* an extra O atom in amorphous Mo36Si18N46, in one cell, at the most stable site, with nearby atoms Si 1.67, Mo 2.14, Mo 2.16, Mo 2.46 Å away: r2SCAN (remark: a most stable site has a host atom moved to another place, and a lower one may have been missed; a learned potential made the glass) vibrational frequency of O in the fixed host (lowest of three modes) 355 cm⁻¹, vibrational frequency of O in the fixed host (middle of three modes) 411 cm⁻¹, vibrational frequency of O in the fixed host (highest of three modes) 730 cm⁻¹
* interstitial oxygen just below the scandium-terminated (010) surface of ScSi, axes c < a < b, the most weakly bound atom of an adsorbed layer of 10.3 O atoms/nm² (6 per cell), with the others left on the surface, most stable site 2.15 to 4.3 Å deep: rev-vdW-DF2 (remark: a whole plane shifted sideways, so it may depend on the slab's size) vibrational frequency of O in the fixed host (lowest of three modes) 325 cm⁻¹, vibrational frequency of O in the fixed host (middle of three modes) 350 cm⁻¹, vibrational frequency of O in the fixed host (highest of three modes) 376 cm⁻¹
* the transition state for diffusion of O into the Ni/Si-terminated NiSi(010) surface, axes b < a < c, the most weakly bound atom of an adsorbed layer of 5.2 O atoms/nm² (3 per cell), with the others left on the surface, between its most stable site up to 2.15 Å deep and that 2.15 to 4.3 Å deep: rev-vdW-DF2 (remark: a whole plane shifted sideways, so it may depend on the slab's size; rough, as the saddle is mainly a motion of other atoms; the saddle leads to a state with a displaced host atom) vibrational frequency of O in the fixed host (lower of two modes across the path) 406 cm⁻¹, vibrational frequency of O in the fixed host (higher of two modes across the path) 596 cm⁻¹
* interstitial oxygen impurity just beneath the (101̄0) face of ruthenium, the most weakly bound atom of an adsorbed layer of 14.4 O atoms/nm² (10 per cell), with the others left on the surface, most stable site 2.15 to 4.3 Å deep: rev-vdW-DF2 vibrational frequency of O in the fixed host (lowest of three modes) 596 cm⁻¹, vibrational frequency of O in the fixed host (middle of three modes) 609 cm⁻¹, vibrational frequency of O in the fixed host (highest of three modes) 704 cm⁻¹